GGA-PBEsol predicts that Re diffusion along the symmetrical [1-10] tilt boundary (Σ = 3, (112) boundary plane) in body-centred cubic W (remark: the same calculation in r2SCAN missed its lab check) has a Re–V pair migration energy along [1-10] (W sites) of 1.73 eV and a Re–V pair migration energy along [11-1] (W sites) of 1.57 eV.